Simulation summary

| Formula | Space group | Case | Theory | Remark | ΔE_sub [eV] |
|---|---|---|---|---|---|
| C38-type AlGeMn | - | manganese-site ruthenium, 1 out of 8 | r²SCAN | - | -0.26 |
| Ag3PSe4 | Pmn21 | Sn substituting for Ag (site 1 of 2), 1 in 12 | LDA | doubtful: it includes the strain energy of another functional's geometry | 0.13 |
| C2GaSeTi4 | P-6m2 | titanium-site zirconium (site 2 of 2), 1 out of 16 | MACE-MPA-0 (machine-learned potential) | - | 0.03 |
| In6GaBi | P4/mmm | Pb substituting for In (next to 4 Ga and 8 In), 1 in 24 | HSE | doubtful: it includes the strain energy of another functional's geometry | 0.18 |
| Lu3Au3Sb4 | I-43d | Sc substituting for Lu, 1 in 12 | GGA-PBEsol | - | 0.28 |
| AgCu2Pt9 | P4/mmm | silver-site indium, 1 out of 4 | SevenNet-0 (machine-learned potential) | - | -1.83 |
| Hg2S5Se3Zn6 | R3m | selenium-site tellurium (site 1 of 3), 1 out of 9 | vdW-DF-C09 | doubtful: it includes the strain energy of another functional's geometry | 0.93 |
| Ni3Si | P63/mmc | nickel-site aluminum, 1 out of 18 | r²SCAN | - | -0.53 |